DFT results

With r2SCAN meta-GGA, we obtain for the (221) surface of Sc3Zr4N8 (space group C2/m) a surface energy of 1.31 J m⁻².
Calculations on Be4BCl3F8 (space group Amm2) with HSE06 hybrid DFT yield a theoretical band gap of 6.06 eV.
With r2SCAN meta-GGA, we obtain for the (11-20) surface of ScTaGe (space group P-62m) a surface energy of 1.89 J m⁻².
Calculations on IrRu₃ (space group R3̄m, rhombohedral) with r2SCAN meta-GGA yield a B0 of 352 GPa.
With a learned potential, on slabs that it relaxed and DFT didn't, we obtain for Cu₃Li₃P₂Se₈ (space group I4̄3m, cubic) a Wulff-averaged surface energy from slabs optimized by a machine learning interatomic potential without DFT relaxation of 0.40 J m⁻², an area fraction of the dominant facet family in the Wulff shape (MLIP-relaxed slabs, no DFT relaxation) of 53 %, a flatness of the equilibrium crystal shape from slabs relaxed with a machine-learning potential rather than DFT of 1, a Wulff shape elongation (MLIP-relaxed slabs, no DFT relaxation) of 1 and a Wulff shape sphericity (MLIP-relaxed slabs, no DFT relaxation) of 0.95.
With r2SCAN meta-GGA, we obtain for Al₂Cu₃Ca (space group Pnma, orthorhombic) a net spin moment of 0.00 μB/atom.
Calculations on Ta₆C₅ (space group C2/m, monoclinic) with r2SCAN meta-GGA yield a formation enthalpy of -0.71 eV per atom.
With r2SCAN+U, we obtain for NiHfB₂O₆ (space group P2/c, monoclinic) a formation enthalpy of -2.72 eV per atom.
Calculations on WAuSbO₆ (space group C2, monoclinic) with r2SCAN+U yield a calculated density of 7.22 g/cm^3 and an energy above the lowest-energy combination of other phases of 172 meV atom⁻¹.
Calculations on orthorhombic MnCoSi (space group Pnma) with r2SCAN meta-GGA yield a calculated density of 6.55 g/cm^3, an energy above the lowest-energy combination of other phases of -11 meV atom⁻¹, a cohesive energy (E_coh) of 4.67 eV per atom and a N(EF) of 0.21 per eV per atom.
With r2SCAN meta-GGA, we obtain for a (112̄1) slab of Al₂Os₂FeSc (space group P3̄m1, trigonal) a surface energy of 2.20 J m⁻².
Calculations on Hf₄ScN₅ (space group I4/m, tetragonal) with r2SCAN meta-GGA yield a calculated density of 11.95 g/cm^3, an energy above the lowest-energy combination of other phases of 10 meV atom⁻¹, a cohesive energy (E_coh) of 7.33 eV per atom and a N(EF) of 0.27 per eV per atom.